DFT results

Calculations on the point defect W_Ti in C11b PdTi2 (1 in 18) with r2SCAN+SOC yield an average DOS within approximately ±0.4 eV of the Fermi level of 0.751 states/eV per atom.

With r2SCAN, we obtain for AuAg14Bi (Amm2) an average DOS within approximately ±0.4 eV of the Fermi level of 0.286 states/eV per atom.